First-principles data

[r2SCAN+rVV10] hydroxylated monoclinic ZrO2(-111) surface (4.5 bridging OH/nm²), surface Zr atom (bonded to 6 O, and to O of the adsorbate; 1.2 Å below the adsorbate-free surface's top heavy atom) beside intact adsorbed SiMe3(OMe), at a coverage of 0.75/nm² (remark: a bond of the surface opens): distance from Zr to its nearest bonded O neighbour = 2.04 Å, longest Zr-O bond distance = 2.23 Å, r(Zr_surf–O_ads) = 2.38 Å